Simulation summary

InAl4As4Sb (R3m) was studied in DFT (PBEsol), where its volume equals 25 Å³/atom.
Within DFT (PBEsol), CaSnSeO6 (P312) is found to have a computed smallest direct gap of 2.549 eV.